one-shot HSE06 on r2SCAN+rVV10 orbitals and geometries gives a vacuum-separated ZrO2 (-111) slab containing 5 cation layers and constructed from the monoclinic structure (space group P21/c) (NH groups replacing surface oxygen one for one, 2 per 44 Å² on each face) (remark: this method missed its lab check; sensitive to the arrangement of H; the k-mesh can miss a band edge) an IE from the bulk valence band edge (two-face mean) of 6.79 eV.